DFT results

stack of two identically oriented WS$_{2}$ monolayers with an interlayer registry halfway between AbA BcB and AbA CaC, under a normal load of 0.5 GPa, stacking sequence read from the bottom, uppercase = anion | rev-vdW-DF2 (remark: not checked against measurements; sensitive to the choice of valence shells) | energy (enthalpy) relative to AbA BcB stacking 18.36 meV per unit cell | interlayer spacing between the facing atomic planes 3.100 Å
a parallel bilayer of WSe2 in AbA AbA stacking, under a vertical pressure of 4 GPa, sites lettered from the bottom, anions in capitals | r2SCAN+rVV10 (remark: not checked against measurements) | energy (enthalpy) relative to AbA BcB stacking 201.11 meV per unit cell | interlayer spacing between the facing atomic planes 3.471 Å
parallel bilayer of H-MoTe2 midway between AbA BcB and AbA CaC stacking, under a normal load of 4 GPa, stacking sequence read from the bottom, uppercase = anion | r2SCAN+rVV10 (remark: not checked against measurements) | energy (enthalpy) relative to AbA BcB stacking 52.56 meV per unit cell | interlayer spacing between the facing atomic planes 3.257 Å
a parallel bilayer of MoSe2 midway between AbA BcB and AbA CaC stacking, under a vertical pressure of 8 GPa, sites lettered from the bottom, anions in capitals | r2SCAN+rVV10 (remark: not checked against measurements) | energy (enthalpy) relative to AbA BcB stacking 61.28 meV per unit cell | interlayer spacing between the facing atomic planes 2.801 Å
a parallel bilayer of MoS2 in AbA AbA stacking, under a vertical pressure of 2 GPa, sites lettered from the bottom, anions in capitals | LDA (remark: not checked against measurements) | energy (enthalpy) relative to AbA BcB stacking 144.00 meV per unit cell | interlayer spacing between the facing atomic planes 3.387 Å